1. the reaction CHC* → C2* + H* on Si-terminated tetragonal MoSi2(112): RPBE//rev-vdW-DF2 (remark: not checked against measurements) reaction energy for separately adsorbed reactants and products 1.02 eV
2. amorphous Hf2Si2O5N2, reaction Hf-O + HF → Hf-F + H-O of one molecule with one Hf-O bond, mean over 2 typical bonds: r²SCAN on r²SCAN+rVV10 geometries (remark: the same calculation in r2SCAN+rVV10 missed its lab check on reaction energies; a learned potential made the glass; the search is unsure in glasses with a metal; many such bonds gave no path; at some sites the attacked bond doesn't fully break) E(product) − E(empty glass) − E(free molecule) 0.00 eV
3. amorphous organosilicate dielectric (SiCOH) averaging 0.67 methyl groups per silicon atom (simulated as Si27C18O45H54), reaction Si-CH3 + HF → Si-F + CH4 of one molecule with one Si-CH3 bond, lowest identified by screening such bonds: rev-vdW-DF2 on r²SCAN+rVV10 geometries (remark: the same calculation in r2SCAN+rVV10 missed its lab check on reaction energies; the glass is a bond-switching model) energy of reaction (referenced to the free gas and pristine glass, with the byproduct desorbed to the gas phase, negative when favorable) -1.59 eV
4. NCHCHN* → CHCHN* + N* on Al/Ni-terminated NiAl(110): rev-vdW-DF2 (remark: not checked against measurements) reaction energy for separately adsorbed reactants and products 0.50 eV
5. elementary step *BOC(CH3)(CHC(CH3)(O)) → *acac + *B over Rh(111), acac: acetylacetonate: r²SCAN+rVV10//rev-vdW-DF2 (remark: not checked against measurements; the slab's lower magnetic state isn't used) reaction energy for separately adsorbed reactants and products 0.94 eV
6. Cu(111) (clean surface), reaction AlMe3 → AlMe2* + Me* (AlMe3 = trimethylaluminium) at a full inhibitor layer of acetic acid (bound by AcOH → C2H3O2* + ½ H2; 6.7 per nm²), 1.48 nm² supercell: optB88-vdW//r²SCAN+rVV10 (remark: not checked against measurements; the inhibitors move aside, over an unknown barrier) adsorbed-product state energy with respect to the isolated reactants -1.52 eV
7. *Al(CH3)2Cl + *ScI3 → *Al(CH3)2ClI + *ScI2 on the mixed Al/Sc-terminated Al3Sc(111) surface: optB88-vdW//rev-vdW-DF2 (remark: this method puts whole depositions too far uphill) reaction energy for separately adsorbed reactants and products 1.03 eV
8. reaction Rh(acac)3* → Rh(acac)2* + acac* on Al/Rh-terminated RhAl(110), acac: acetylacetonate: rev-vdW-DF2 (remark: this method puts whole depositions too far uphill) reaction energy for separately adsorbed reactants and products -2.43 eV
9. elementary step CF2* + * → CF* + F* on Ir(211): rev-vdW-DF2 (remark: not checked against measurements) reaction energy for separately adsorbed reactants and products -0.61 eV
10. reaction CH* → C* + H* on Al-terminated γ-TiAl(110): rev-vdW-DF2 (remark: not checked against measurements) reaction energy for separately adsorbed reactants and products -0.02 eV
11. reaction CHCH(O)CHC* + O* → CCHCH(C)O* + OH* on the Ru(0001) surface: optB88-vdW//rev-vdW-DF2 (remark: not checked against measurements) reaction energy for separately adsorbed reactants and products 0.48 eV
12. elementary step CH2CHCH2* + * → CH2CCH2* + H* on Mo(111): rev-vdW-DF2 (remark: not checked against measurements) reaction energy for separately adsorbed reactants and products -0.09 eV
13. CH2CCH_ads → CH2C_ads + CH_ads step on the Ru/Si-terminated surface of CsCl-type RuSi(110): rev-vdW-DF2 (remark: not checked against measurements) reaction energy for separately adsorbed reactants and products 0.01 eV
14. the reaction W(CO)6* → W(CO)5* + CO* on W(110): RPBE//rev-vdW-DF2 (remark: this method puts whole depositions too far uphill) reaction energy for separately adsorbed reactants and products -3.85 eV
15. hydrogen-passivated Si0.5Ge0.5(100)-(2×1) surface with a single H on every dimer atom, reaction Ge-H* + SiHCl3 → Ge-SiHCl2* + HCl, 1.22 nm² supercell: optB88-vdW//r²SCAN+rVV10 (remark: not checked against measurements; one random arrangement of the alloy; other bonds change too) adsorbed-product state energy with respect to the isolated reactants 0.13 eV, ΔE, separated reactants → separated products 0.31 eV, E_des of the gaseous product 0.18 eV
16. hydroxylated rutile SnO2(110), with 4.7 terminal OH and 4.7 bridging OH per nm², reaction O-H* + InEt3 → O-InEt2* + C2H6 (first ligand exchange), 1.29 nm² cell: r²SCAN+rVV10 (remark: not checked against measurements; sensitive to the slab's thickness) reaction energy from separated reactants to separated products, best site found -2.38 eV
17. amorphous Si36O75H6 cell representing SiO2 with one OH per six silicon atoms, reaction Si-O + H2 → Si-H + H-O of one molecule with one Si-O bond, one bond chosen for product stability, 1.63 Å long, coordination 4 O at the attacked Si and 2 Si at the leaving O, angle at that O 125°: r²SCAN on r²SCAN+rVV10 geometries (remark: the same calculation in r2SCAN+rVV10 missed its lab check on reaction energies; the glass is a bond-switching model) E(product) − E(empty glass) − E(free molecule) 0.67 eV
18. bare amorphous HfO2, reaction MoO2Cl2 → MoO2Cl* + Cl* at a full inhibitor layer of (dimethylamino)trimethylsilane (bound by SiMe3(NMe2) → SiC3H9* + C2H6N*; 0.8 per nm²), 1.19 nm² cell: rev-vdW-DF2//r²SCAN+rVV10 (remark: not checked against measurements; one patch of a glass that a learned potential made) adsorbed-product state energy with respect to the isolated reactants -1.12 eV
19. hydroxylated monoclinic ZrO2(-111) with 4.5 bridging OH nm⁻², reaction O-H* + HfCl4 → O-HfCl3* + HCl at a full inhibitor layer of butanal (bound by butanal + H* → C4H9O*; 3.0 per nm²), 1.33 nm² supercell: optB88-vdW//r²SCAN+rVV10 (remark: not checked against measurements; other bonds change too) ΔE, separated reactants → separated products -1.98 eV
20. splitting of chemisorbed HN(CH3)2 into adsorbed N(CH3)2 and a hydrogen adatom on Si-terminated NiSi2(111): RPBE//rev-vdW-DF2 (remark: not checked against measurements) reaction energy for separately adsorbed reactants and products -0.13 eV
21. silicon-rich hydrogenated amorphous silicon nitride (SiN:H) with 13% H (modelled as Si52N56H16), reaction Si-N + HF → Si-F + H-N of one molecule with one Si-N bond, at one 1.75 Å bond picked as typical, with the attacked Si bonded to 4 N, and the leaving N to 3 Si at angles of 118° and 127° to the bond: r²SCAN+rVV10 (remark: this method missed its lab check on reaction energies; the glass is a bond-switching model; the attacked bond doesn't fully break) E(product) − E(empty glass) − E(free molecule) 0.63 eV
22. the reaction cyclo[CH(SiH2)CHCHCHCH]* → (Cp)* + SiH2* on Si-terminated C49-TiSi2(021) (axes a < c < b): rev-vdW-DF2 (remark: not checked against measurements) reaction energy for separately adsorbed reactants and products 0.08 eV
23. hydroxylated α-cristobalite SiO2(101) with 4.9 single silanols per nm², reaction O-SiMe3* + Hf(NEtMe)4 → O-Hf(NEtMe)3* + SiMe3(NEtMe) (inhibitor's displacement; following O-H* + SiMe3(NMe2) → O-SiMe3* + HNMe2; the grafted Si is bonded to one O of the surface), 1.63 nm² surface cell: RPBE//r²SCAN+rVV10 (remark: not checked against measurements; other bonds change too) energy of reaction between isolated reactants and isolated products -0.96 eV, reaction energy from separated reactants to adsorbed products, before desorption 1.91 eV
24. HN(CH3)2* → N(CH3)2* + H* on Al/Ir-terminated IrAl(110): r²SCAN+rVV10//rev-vdW-DF2 (remark: not checked against measurements) reaction energy for separately adsorbed reactants and products -0.05 eV